crystal	symmetry	system	functional	ionization potential (IP) [eV]
β-germanium(IV) nitride	P6₃/m, #176	(0001) face, t_film = 4.6 Å	PBEsol	6.1
monoclinic GeSi₂N₄	P2₁/m, #11	(010) face, t_film = 5.9 Å	PBEsol	6.2